When Co5MoNbW in Amm2 is calculated with r2SCAN, the density of states within about 0.4 eV of the Fermi level is 0.879 states/eV per atom, the spin polarisation near the Fermi level is -8.36 % and the largest spin moment on one atom is 1.407 μB.
When the point defect Hf_Sc (next to 6 S) in ordered ScSe0.25S0.75 in Pm-3m (site fraction 1/16) is calculated with PET-OMat-S (machine-learned potential), the substitution energy is 1.43 eV.
We ran r2SCAN on the neutral point defect O_i in In2Ti9Zn in P4/mmm (24-atom simulation cell) and found that its largest shift of a host atom is 0.119 Å.
We ran LDA on the (10-10) surface of SnGe in P63mc (7.5 Å film, hydrogen-capped) and found that its electron affinity is 3.95 eV.
When Cd2Ga3VZn in C2/m is calculated with r2SCAN, the volume is 17.7 Å³/atom.
We ran r2SCAN on Cu4Rh3(110) surface in I4/mmm (3.8 Å thick film) and found that its surface energy is 2.20 J/m2.
We ran vdW-DF-C09 on the point defect Li_Zn (site 1 of 3) in Cd3S5SeZn3 in P1 (site fraction 1/6) and found that its calculated widest gap near the Fermi level is 1.423 eV and its calculated gap between filled and empty levels is 0.000 eV.
When the point defect In_Zn in ordered Hf0.5Ti0.5Zn in Fm-3m (site fraction 1/16) is calculated with PBEsol, the density of states within about 0.4 eV of the Fermi level is 0.643 states/eV per atom.
When Sc5In3N8 in P4mm is calculated with r2SCAN50, the calculated widest gap near the Fermi level is 3.907 eV and the calculated gap between filled and empty levels is 3.907 eV.
We ran r2SCAN on the neutral point defect La_Rh in GeLa2Rh3 in R-3m (24-atom simulation cell) and found that its density of states within about 0.4 eV of the Fermi level is 0.547 states/eV per atom.
We ran r2SCAN+rVV10 on manganese gallate(010) surface in C2/m (7.5 Å thick film) (remark: not the ground state) and found that its ionization energy is 4.76 eV.
When Ag4SeSi2Te5 in Cm is calculated with r2SCAN, the density is 5.661 g/cm³, the mean distance to the nearest neighbour is 2.575 Å, the lattice constant a is 7.677 Å, the lattice constant b is 13.01 Å, the lattice constant c is 7.658 Å and the β of the conventional cell is 112.5 °.